r²SCAN predicts that beta-NaFeO2-type MgSiN2 (010) has a surface formation energy of 2.16 J m⁻².
Experimentally, WS2 (C7, P63/mmc) has a density of 7.5 g/cm³. Experimentally, WS2 (P63/mmc) has a cohesive energy of 5.78 eV per atom. r²SCAN gives 2H-WS2 (P63/mmc) (no spin) a density of 7.19 g/cm^3 and a cohesive energy E_c of 5.53 eV/atom.
HSE gives Ga7NiSi8O28 (P1) a calculated E_gap of 2.77 eV.
the study of adsorption in HSE06 (starting from r2SCAN's structures) predicts that the (001) surface of Zn2Te3O8 (C2/c) has a HSE06 adsorption energy of OH of 2.18 eV.
r2SCAN+rVV10 gives NaCu4Cd8 (I4/mmm) a density of 8.35 g/cm^3, an energy above the convex hull of competing phases of 28 meV per atom, a cohesive energy E_c of 2.20 eV/atom and a Fermi-level density of states of 0.26 per eV per atom.
r2SCANh predicts that 2H-TaLiS2 (P63/mmc) has a formation energy from the elements of -1.49 eV/atom.
r²SCAN gives Heusler AlAu2Sc (211) (remark: on (211), C next to Sc, H to Au and Sc) an energy barrier for CH4 dissociation from the molecularly adsorbed state (r²SCAN) of 1.36 eV, an E_a(CH4(g) dissociative adsorption, r2SCAN) of 1.005 eV, a r2SCAN final-state (FS) energy of CH4 split into neighbouring adsorbates of 0.57 eV and a transition-state energy E_TS for dissociative adsorption of CH4 (r²SCAN) of 1.01 eV.
r²SCAN gives BaRu3O12 (R3c) a volume per atom of 22.2 Å³ per atom.
r²SCAN predicts that KBaMg2Si2 (P4mm) has a G-modulus of 19 GPa and an E of 47 GPa.
HSE gives TlBSe3 (Cc) a calculated direct band gap of 2.13 eV.
r²SCAN gives Mg2SiN4 (P-4) a magnetic moment per atom of 0.00 μB/atom.
r²SCAN predicts that TbCu3Te3 (Pnnm) has a K_0 of 58 GPa.
r²SCAN predicts that IrMgLi2 (P-43m) has a K_0 of 66 GPa.
HSE06 with spin-orbit coupling gives Bi4SiSe7 (P-3m1) a calculated E_gap of 0.23 eV.
r²SCAN gives the (041) surface of La2Cu2Sn (Cmmm) a surface formation energy of 0.81 J m⁻².
r2SCAN+rVV10 predicts that AlHg2CuSe4 (I-4) has a formation energy from the elements of -0.49 eV/atom.